1. NbW in P2₁/m: HSE06 hybrid DFT calculated E_gap 0.00 eV